r2SCAN + spin-orbit coupling gives electron transport in KMgBi (#129) (remark: The undoped crystal's own electrons and holes change the coefficient by 10 μV/K or more up to 10¹⁸ per cm³ at 900 K, and the second set's often at heavier doping and lower temperature too. Those values hang on the gap, and on giving electrons and holes the same relaxation time. r2SCAN usually makes a gap too narrow. HSE06 gives these bands a gap of 0.46 eV) a S (300 K, doping 1e+18 cm⁻³) of -182 μV K⁻¹ and a S (300 K, doping 1e+19 cm⁻³) of -59 μV K⁻¹.

r2SCAN + spin-orbit coupling gives electron transport in Li$_3$Ba$_2$TaN$_4$ (#15) a S (300 K, doping 1e+18 cm⁻³) of -633 μV K⁻¹, a S (300 K, doping 1e+19 cm⁻³) of -435 μV K⁻¹, a S (300 K, doping 1e+20 cm⁻³) of -242 μV K⁻¹ and a S (300 K, doping 1e+21 cm⁻³) of -80 μV K⁻¹.

r²SCAN predicts that Sr$_3$Ga$_3$N$_5$ (#2) has an electronic dielectric constant of 5.64, an ionic dielectric constant of 11.2, an index of refraction (n) of 2.37, a birefringence of 0.057, a reflectance in the transparent region below the gap of 0.166 and an optical polarizability of 24.4 Å³ per formula unit.

r2SCAN+U gives Ba$_3$MnSb$_2$O$_9$ (#15) an energy above the hull (EAH) of 0.0 meV/atom, a crystal density of 6.40 g/cm^3 and a formation energy per atom including spin-orbit coupling of -2.475 eV atom⁻¹.

r2SCAN+rVV10 predicts that CdIn$_2$SiAs$_4$ (#121) (for T = 300 K) has an a-axis lattice thermal conductivity of a single 100 nm grain of 3.7 W/mK, a single-grain lattice thermal conductivity κ$_l$ (b axis, 100 nm grain) of 3.7 W/mK and a κ$_L$ ∥ c (within one 100 nm grain) of 3.0 W/mK.

r2SCAN+rVV10 gives Ba$_2$MgSe$_3$ (#62) (for T = 300 K) a cubic-to-harmonic force ratio in percent at classical thermal displacements of 20, a percent 4-phonon contribution to τ⁻¹ of heat-carrying phonons of 8 and a percentage contribution of tunneling to thermal conductivity of 7.

r²SCAN gives AgRuO$_4$ (#82) (remark: may be too low, without LO-TO splitting) a highest phonon frequency ω$_{max}$ of 847 cm⁻¹.

HSE06 + spin-orbit coupling gives InSbTe$_3$ (#160) an intrinsic electrical conductivity divided by the relaxation time at room temperature of 0.25 ×10¹⁸ per Ω m s, an intrinsic electrical conductivity divided by the relaxation time at 600 K of 2.1 ×10¹⁸ per Ω m s and an intrinsic electrical conductivity divided by the relaxation time at 900 K of 5.5 ×10¹⁸ per Ω m s.

r²SCAN predicts that KYSiS4 (P21) has a NLO coefficient d$_{powder}$ of 2.18 pm/V, a maximum SHG coefficient d for parallel pump and harmonic polarizations of 4.69 pm/V and a Miller's delta of 0.064 pm/V.

r²SCAN gives Pb$_3$ZrTi$_2$O$_9$ (#25) an energy above the hull (EAH) of 23 meV/atom, a cohesion energy of 5.86 eV atom⁻¹, a crystal density of 7.75 g/cm^3 and a formation energy per atom including spin-orbit coupling of -2.524 eV atom⁻¹.

r2SCAN+U and HSE06 predicts that GeVF$_4$ (#31) (remark: has imaginary modes) has an electronic dielectric constant of 2.79, an index of refraction (n) of 1.67, a birefringence of 0.046, a reflectance in the transparent region below the gap of 0.063, an optical polarizability of 7.39 Å³ per formula unit and a wavenumber of the highest-lying longitudinal polar phonon of 549 cm⁻¹.

r2SCAN+rVV10 gives CuCd$_2$GaTe$_4$ (#121) (remark: without LO-TO splitting) a highest-frequency Γ mode without LO–TO splitting of 195 cm⁻¹.

r²SCAN gives quartz-type BPO$_4$ (for T = 300 K) a median v$_g$ (heat carriers, lowest-κ direction) of 3.2 km/s and a median heat-carrier lifetime in the least thermally conductive direction of 5.8 ps.

r2SCAN+rVV10 predicts that ordered CdTe$_{0.2}$S$_{0.8}$ (#119) has a highest phonon frequency ω$_{max}$ of 294 cm⁻¹ and a highest LO phonon frequency at Γ of 287 cm⁻¹.

r2SCAN and HSE06 gives YRuO$_4$ (#14) a wavenumber of the highest-lying longitudinal polar phonon of 779 cm⁻¹.

r²SCAN predicts that GaSbO$_4$ (#65) (for T = 300 K) has a lattice contribution to the thermal conductivity of 33 W/mK, a κ$_{lat}$ without phonon-isotope scattering of 34 W/mK, a lattice thermal conductivity including grain-boundary scattering (100 nm grains) of 18 W/mK, a lattice thermal diffusivity of 12 mm²/s, a constant-volume heat capacity of 2.77 MJ/(m³ K) and an anharmonic phonon line width in % of frequency (heat-capacity-weighted average) of 0.93.

r²SCAN gives ScIn$_3$S$_6$ (#11) (remark: without LO-TO splitting) a highest-frequency Γ mode without LO–TO splitting of 356 cm⁻¹.

r2SCAN and r2SCAN+rVV10 gives SrCaSe2 (R-3m) a static ε$_r$ of 10.

r2SCAN + spin-orbit coupling gives positive charge carriers (holes) in LiErGe (#189) (remark: The undoped crystal's own electrons and holes change the coefficient by 10 μV/K or more up to 10²⁰ per cm³ at 300 K, up to 10²⁰ at 600 K and up to 10²¹ at 900 K, and the second set's often at heavier doping and lower temperature too. Those values, of which some even have their sign reversed, hang on the overlap, and on giving electrons and holes the same relaxation time. r2SCAN can close a real gap. In the DFT code and without spin-orbit coupling, HSE06 gives these bands no gap) a S (300 K, doping 1e+18 cm⁻³) of -34 μV K⁻¹, a S (300 K, doping 1e+19 cm⁻³) of -31 μV K⁻¹, a S (300 K, doping 1e+20 cm⁻³) of 12 μV K⁻¹ and a S (300 K, doping 1e+21 cm⁻³) of 26 μV K⁻¹.

r2SCAN+rVV10 predicts that NbF4 (I4/mmm) (at 300 K) has a wavenumber below which vibrational modes carry 50% of the heat current of 94 cm⁻¹ and a wavenumber below which vibrational modes carry 90% of the heat current of 296 cm⁻¹.

r2SCAN and r2SCAN+rVV10 predicts that KAg$_2$SbS$_4$ (#121) (remark: signs depend on the cell's orientation) has an electronic EO coefficient r$_{41}$^el of 2.79 pm/V and an electronic EO coefficient r$_{63}$^el of 2.25 pm/V.

r2SCAN + spin-orbit coupling predicts that electron transport in Ba$_2$InAsS$_5$ (#36) has a S (300 K, doping 1e+18 cm⁻³) of -573 μV K⁻¹, a S (300 K, doping 1e+19 cm⁻³) of -376 μV K⁻¹, a S (300 K, doping 1e+20 cm⁻³) of -186 μV K⁻¹ and a S (300 K, doping 1e+21 cm⁻³) of -33 μV K⁻¹.

r2SCAN + spin-orbit coupling predicts that Ho$_2$Mo$_2$C$_3$ (#12) (remark: The undoped crystal's own electrons and holes change the coefficient by 10 μV/K or more up to 10²¹ per cm³ at 300 K, up to 10²¹ at 600 K and up to 10²¹ at 900 K, and the second set's often at heavier doping and lower temperature too. Those values, of which some even have their sign reversed, hang on the overlap, and on giving electrons and holes the same relaxation time. r2SCAN can close a real gap) has a σ/τ (undoped, best-conducting axis, 300 K) of 230 ×10¹⁸ per Ω m s, a σ/τ (undoped, best-conducting axis, 600 K) of 240 ×10¹⁸ per Ω m s, a σ/τ (undoped, best-conducting axis, 900 K) of 250 ×10¹⁸ per Ω m s, a σ$_2$/τ (undoped, 300 K) of 170 ×10¹⁸ per Ω m s, a σ$_2$/τ (undoped, 600 K) of 170 ×10¹⁸ per Ω m s and a σ$_2$/τ (undoped, 900 K) of 170 ×10¹⁸ per Ω m s.

r2SCAN+rVV10 gives Cs3Mg2Cl7 (I4/mmm) a computed E$_{gap}$ of 5.4 eV.